a shorted capacitor of polar (Pca21) HfO2 (001) between W(110) electrodes, 8 cation planes thick, bcc W strained to fit the film, abrupt single-domain model, polarization counted from cubic fluorite, with 1 O removed for each outermost cation at its top interface, at the top electrode
functional: RPBE on r2SCAN+rVV10 geometries
remark: the same calculation in r2SCAN+rVV10 missed its lab check; includes any change in the interface's bonding
change in the electron barrier on polarization switching (pointing away from the electrode minus toward it): 0.92 eV

zero-bias MIM junction of FE ZrO$_2$(001) (Pca2_1) with W(110) on both sides, 8 cation planes thick, bcc W strained to fit the film, abrupt single-domain model, polarization counted from cubic fluorite, with 1/2 N added for each outermost cation at its top interface, at the bottom electrode
functional: TASK on r2SCAN+rVV10 geometries
remark: the same calculation in r2SCAN+rVV10 missed its lab check; includes any change in the interface's bonding
change in the electron barrier on polarization switching (pointing away from the electrode minus toward it): -0.39 eV

metal-ferroelectric-metal stack of (001)-oriented P4mm PbZr$_{0.5}$Ti$_{0.5}$O$_3$ and V(001) electrodes at zero bias, 17 cation planes thick, ending in (Zr,Ti)O2, ordered alloy, bcc V strained to fit the film, abrupt single-domain model
functional: RPBE on r2SCAN+rVV10 geometries
remark: the same calculation in r2SCAN+rVV10 missed its lab check; the electrode is strained by up to 5.3%; carriers spilled into the film in r2SCAN+rVV10, so barriers and fields reflect a pinned band edge, not the interface; electrons in the film probably pin an interface's barrier; includes any change in the interface's bonding
change in the electron barrier on polarization switching (pointing away from the electrode minus toward it): 0.23 eV

shorted capacitor of wurtzite Al0.67Sc0.33N (0001) on Mo(110) and under Ti-ended TiN(111), 8 cation planes thick, ordered alloy with zigzag chains of the rarer cation, bcc Mo and rock-salt TiN strained to fit the film, abrupt single-domain model, at the top electrode
functional: RPBE on r2SCAN+rVV10 geometries
remark: the same calculation in r2SCAN+rVV10 missed its lab check; the top electrode is strained by up to 5.6%; includes any change in the interface's bonding
change in the electron barrier on polarization switching (pointing away from the electrode minus toward it): -1.03 eV